Simulation summary

1T-NiTe2
functional: DFT-LDA
site-resolved spin magnetic moment of Ni: 0.00 Bohr magnetons

L21 GaNi2Ti
functional: B3LYP
site-resolved spin magnetic moment of Ni: 0.20 Bohr magnetons
site-resolved spin magnetic moment of Ti: 0.21 Bohr magnetons

Ni12P7Yb2 (P-6)
functional: PBE0
site-resolved spin magnetic moment of Ni: 0.00 Bohr magnetons

CaCu5-type LaNi5
functional: r²SCAN0
site-resolved spin magnetic moment of Ni: 0.94 Bohr magnetons

hexagonal Ni2P
functional: r²SCAN0
site-resolved spin magnetic moment of Ni: 0.40 Bohr magnetons

LaNi12B6 (Cmc21)
functional: DFT-LDA
site-resolved spin magnetic moment of Ni: 0.00 Bohr magnetons

gamma-Ni31Si12
functional: HSEsol
site-resolved spin magnetic moment of Ni: 0.00 Bohr magnetons

AlNi2Ti (Fm-3m)
functional: revPBE
site-resolved spin magnetic moment of Ni: 0.00 Bohr magnetons